The (100) surface of TiCu2 (Cmcm) (11.8 Å film) was studied in r2SCAN, where its average nearest-neighbour interatomic distance equals 2.557 Å, its vertical distance between the film's topmost and bottommost nuclei equals 10.71 Å and its minimum distance between any two atoms equals 2.544 Å.
Within r2SCAN, the (110) facet of monoclinic Ca$_{2}$O$_{8}$Ru$_{3}$ (C2/m) (slab thickness = 5.0 Å) is found to have an average nearest-neighbour interatomic distance of 1.960 Å, a vertical distance between the film's topmost and bottommost nuclei of 3.844 Å and a minimum distance between any two atoms of 1.762 Å.
The (110) facet of tetragonal Hf$_{4}$Pd (I4/mmm) (slab thickness = 9.0 Å) was studied in r2SCAN, where its average nearest-neighbour interatomic distance equals 2.851 Å, its vertical distance between the film's topmost and bottommost nuclei equals 6.649 Å and its minimum distance between any two atoms equals 2.709 Å.
Within r2SCAN+D3(BJ), an atomically thin sheet of orthorhombic PtTaTe$_{5}$ (Cmcm) (2 layers thick) is found to have an average nearest-neighbour interatomic distance of 2.722 Å, a distance between the outermost atomic planes of 11.28 Å and an average spacing between neighboring layers of 6.768 Å.
Within r2SCAN, the (010) facet of orthorhombic Ga$_{3}$Y$_{4}$Zn (Imm2) (slab thickness = 6.4 Å) is found to have an average nearest-neighbour interatomic distance of 2.788 Å, a vertical distance between the film's topmost and bottommost nuclei of 4.198 Å and a minimum distance between any two atoms of 2.575 Å.
Within r2SCAN, the (11-20) facet of rhombohedral ordered Y$_{2}$AgIn$_{0.5}$Ga$_{0.5}$ (R-3m) (slab thickness = 10.2 Å) is found to have an average nearest-neighbour interatomic distance of 3.046 Å, a vertical distance between the film's topmost and bottommost nuclei of 8.243 Å and a minimum distance between any two atoms of 2.936 Å.
Within r2SCAN, the (0001) facet of rhombohedral Co$_{2}$Cu$_{3}$Ni$_{2}$ (R-3m) (slab thickness = 14.3 Å) is found to have an average nearest-neighbour interatomic distance of 2.459 Å, a vertical distance between the film's topmost and bottommost nuclei of 12.37 Å and a minimum distance between any two atoms of 2.442 Å.
Within HSE06, the (100) facet of tetragonal Se$_{4}$SnTl$_{2}$Zn (I-42m) (slab thickness = 8.0 Å) is found to have an average nearest-neighbour interatomic distance of 2.712 Å, a vertical distance between the film's topmost and bottommost nuclei of 6.794 Å and a minimum distance between any two atoms of 2.478 Å.
Within r2SCAN, the (010) facet of orthorhombic Na$_{2}$PtS$_{2}$ (Immm) (slab thickness = 9.9 Å) is found to have an average nearest-neighbour interatomic distance of 2.537 Å, a vertical distance between the film's topmost and bottommost nuclei of 9.641 Å and a minimum distance between any two atoms of 2.336 Å.
The (11-20) surface of Zr2O (P-3m1) (6.5 Å film) was studied in r2SCAN, where its average nearest-neighbour interatomic distance equals 2.171 Å, its vertical distance between the film's topmost and bottommost nuclei equals 4.735 Å and its minimum distance between any two atoms equals 2.138 Å.
Within r2SCAN, the (110) surface of Ti3RuPd4 (P4/mmm) (9.0 Å film) is found to have an average nearest-neighbour interatomic distance of 2.575 Å, a vertical distance between the film's topmost and bottommost nuclei of 6.720 Å and a minimum distance between any two atoms of 2.503 Å.
Within r2SCAN, the (11-20) facet of rhombohedral CHf$_{6}$Sn (R-3) (slab thickness = 8.5 Å) is found to have an average nearest-neighbour interatomic distance of 2.296 Å, a vertical distance between the film's topmost and bottommost nuclei of 7.428 Å and a minimum distance between any two atoms of 2.100 Å.
An atomically thin sheet of orthorhombic Ni$_{2}$TaTe$_{2}$ (Pnma) (thickness 1 layer) was studied in r2SCAN+D3(BJ), where its average nearest-neighbour interatomic distance equals 2.502 Å, its distance between the outermost atomic planes equals 5.440 Å, its unit-cell parameter a equals 3.530 Å and its length of lattice vector b equals 6.422 Å.
Within r2SCAN+D3(BJ), an atomically thin sheet of monoclinic CrS$_{6}$Ta$_{2}$ (C2/m) (2 layers thick) is found to have an average nearest-neighbour interatomic distance of 2.397 Å, a distance between the outermost atomic planes of 8.902 Å and an average spacing between neighboring layers of 5.986 Å.
Within r2SCAN, the (110) facet of cubic AgAl$_{2}$Co (Fm-3m) (slab thickness = 4.2 Å) is found to have an average nearest-neighbour interatomic distance of 2.468 Å, a vertical distance between the film's topmost and bottommost nuclei of 2.607 Å and a minimum distance between any two atoms of 2.393 Å.
A (010) surface slab of AcLaS$_{4}$ (about 8 Å thick, orientation given in the ordered crystal's axes, with lutetium in place of the outermost actinium) was studied in PBEsol, where its average nearest-neighbour interatomic distance equals 2.490 Å, its distance between the outermost atomic planes equals 5.146 Å and its distance from a substituted site to the nearest host atom in the film equals 2.541 Å.